Computed values

Crystal  Space group  Method  Result
AgVTeO5  P21/c  r2SCAN meta-GGA  average QTAIM charge of Ag 0.79 e; average QTAIM charge of V 2.23 e; average QTAIM charge of Te 2.46 e; average QTAIM charge of O -1.10 e
Y2Ni3Rh  R-3m  r2SCAN meta-GGA  V_zz(Rh) -9.90 ×10²¹ V/m²; EFG asymmetry (Rh) 0.00
K2ScSbTe4  P2/m  r²SCAN+rVV10  theoretical minimum direct band gap with spin-orbit coupling 1.24 eV
GaVO4  I-4  r2SCAN meta-GGA  shear modulus of elasticity 9.9 GPa; Young's modulus (Y) 22.0 GPa; transverse contraction ratio 0.11; density 2.63 g/cm³; bulk modulus 8.0 GPa; A^U 2.6
Rb2ScInTe4  I-42m  r²SCAN+rVV10  electron DOS effective mass 5.4 m0; N_c at 300 K 3.2e+20 cm^-3; spacing of the two lowest CBs 0.39 eV; hole eff. mass 1.5 m0; DOS effective mass m*_DOS (holes) 1.5 m0; effective density of states at the valence band edge at 300 K 4.6e+19 cm^-3
Ag2SnTeO6  C2/m  r2SCAN meta-GGA  hull distance 71 meV atom⁻¹; crystal binding energy relative to isolated atoms 3.80 eV atom⁻¹; density 7.72 g/cm³; energy of formation including the spin-orbit interaction -0.954 eV atom⁻¹
TlCuHgS2  P2/c  r²SCAN+rVV10  distance between the nearest copper and sulfur atoms 2.13 Å; distance between the nearest mercury and sulfur atoms 2.58 Å; distance between the nearest thallium and sulfur atoms 3.12 Å
LaCu2Ga3  P6/mmm  r2SCAN meta-GGA  B_0 97 GPa